First-principles data

r²SCAN+rVV10 gives LuO₂H₂Cl in Pnma a gap slope with pressure of -5.7 meV/GPa, a computed gap slope with log volume of 0.35 eV, a computed least direct gap slope with log volume of 0.35 eV and a hydrostatic bulk modulus of 62.1 GPa.
r2SCAN predicts that TiMnPtAl in F-43m has a gap slope with pressure of 10.1 meV/GPa, a computed gap slope with log volume of -2.09 eV, a computed least direct gap slope with log volume of -0.91 eV and a hydrostatic bulk modulus of 208 GPa.
r2SCAN predicts that half-Heusler PtScSb in F-43m has a gap slope with pressure of 9.4 meV/GPa, a computed gap slope with log volume of -1.16 eV, a computed least direct gap slope with log volume of -8.43 eV and a hydrostatic bulk modulus of 124 GPa.
r²SCAN+rVV10 gives SrBaTeS in R3m a gap slope with pressure of -60.4 meV/GPa, a computed gap slope with log volume of 2.47 eV, a computed least direct gap slope with log volume of 2.05 eV and a hydrostatic bulk modulus of 40.9 GPa.